First-principles data

compound  case  theory  remark  electron affinity [eV]
OTl2  freestanding sheet, 2L, θ = 180°, Tl atop Tl  r2SCAN  -  3.91
Cd2ClP  freestanding sheet, bilayer, parallel stacking, Cd above a hollow site  HSE06  doubtful  4.55
ordered In0.5Ga0.5S  freestanding sheet  PBE+D3  doubtful  4.23
MoSeTe  freestanding sheet  vdW-DF  doubtful  4.69
PbCl2  sheet, two layers, parallel, Cl over a deeper Cl  r2SCAN  -  4.22
GeSe  sheet, two layers, parallel, Ge over Se  r2SCAN  doubtful  4.22
SnBiSbS4  sheet, two layers, turned 180°, S over S  PBE0@PBE  doubtful  4.75
PbSb2Te4  freestanding sheet, parallel bilayer, Te-on-Te stacking  rev-vdW-DF2  -  4.52
CGe  freestanding sheet, 180°-twisted bilayer, C-on-Ge stacking  HSE06  -  2.70
Bi2SeTe2  freestanding sheet, two monolayers in the same orientation, tellurium above selenium  r2SCAN  doubtful  5.20
BiScSe2Te  freestanding sheet  r2SCAN  doubtful  4.85
ZrSSe  sheet, two layers, turned 180°, S over Zr  LDA  doubtful  5.60
ordered GaTe0.5Se0.5  freestanding sheet, two monolayers in the same orientation, tellurium above gallium  PBE+D3(BJ)  doubtful  4.55
BiInSeTe2  freestanding sheet  HSE06  doubtful  4.67
AlCdInS4  freestanding sheet, parallel bilayer, S-on-S stacking  PBE+D3(BJ)  doubtful  4.16
SeTeW  freestanding sheet, bilayer, parallel stacking, Te above a hollow site  PBE+D3(BJ)  doubtful  4.32
GaInSeTe  freestanding sheet, two monolayers in the same orientation, selenium above tellurium  HSE06@PBE  doubtful  4.24
BiSbSnTe4  freestanding sheet, two monolayers stacked with a 180° twist, tellurium above deeper-lying tellurium  WC  -  4.42
PtSSe  freestanding sheet, two monolayers in the same orientation, sulfur above platinum  PBE  doubtful  4.07
S2Sn  freestanding sheet, 2L, θ = 180°, S atop S  PBE+D3(BJ)  -  5.27
MoS2  freestanding sheet, parallel bilayer, S-on-S stacking  LDA  -  4.20
S2W  freestanding sheet  PBEsol  -  3.77
Bi2S3  freestanding sheet, two monolayers in the same orientation, sulfur above bismuth  rev-vdW-DF2  -  5.50
Bi2Te3  freestanding sheet, 180°-twisted bilayer, Te-on-Bi stacking  RPBE+D3  doubtful  4.23